SnSi2C3 in P3m1, #156 / SevenNet-l3i5 (machine-learned potential) / lowest optical phonon at the zone centre (negative if imaginary) 118.3 cm⁻¹